Sc3P2 [Pnma], P and Sc on each other's sites, charge: 0 by DFT (r2SCAN) (remark: ends as another defect, in which an exchanged atom lies far from the site that it was given) -> site-exchange energy for two neighboring atoms 5.60 eV
orthorhombic TiOCl (titanium(III) oxychloride) [Pmmn, #59], Cl_O + O_Cl antisite pair, charge: 0 by r2SCAN+U+rVV10 -> site-exchange energy for two neighboring atoms 2.46 eV